First-principles data

sapphire (Al$_2$O$_3$), (H$_{i}$–C$_{O}$) defect complex, charge 0, spin 1/2, about C1 symmetry, nucleus: Al with 5 O at 1.84 to 2.03 Å, 1 C at 1.97 Å and 1 H at 2.11 Å, 1.97 Å from the atom with the most spin by HSE06 (remark: the isotropic part lacks core polarization) => ²⁷Al Fermi contact coupling A$_{iso}$ 44.4 MHz, axial part b of the aluminum-27 hyperfine interaction (A∥ = A$_{iso}$ + 2b) 7.31 MHz